r2SCAN on HSE06 geometries run on alpha-Al₂O₃ (space group #167), vacancy–Cl complex (Va_Al–Cl_O), charge -1, spin 1/2, about C1 symmetry, nucleus: Al with 6 O at 1.82 to 1.99 Å, 1.93 Å from the atom with the most spin (remark: the sign means little, as η is near 1) finished: e²qQ/h of ²⁷Al = 2.96 MHz